Calculated properties

Formula, System, Functional, Remark, Minimum energy thermochemically required for the reaction at 0 K [eV]
CH3CCl2 + Cl⁻ channel of DEA to gaseous CH3CCl3, "parent molecule: 1,1,1-trichloroethane", B2GP-PLYP-D3(BJ)//ωB97X-D3(BJ), not checked against measurements, -0.47